Calculated properties

a Si dangling bond (backed by two Si and one Ge) with Sb in place of the Si near the interface of SiO2 on Si0.5Ge0.5(001) strained to Si (0.8 Å from interface 2 on the Si$_{0.5}$Ge$_{0.5}$ side) was studied in HSE06 hybrid DFT (remark: one site in one model; shallow levels aren't counted), where its stable charge state for E$_F$ from E$_V$ to E$_C$ in Si$_{0.5}$Ge$_{0.5}$ equals 0.00 e.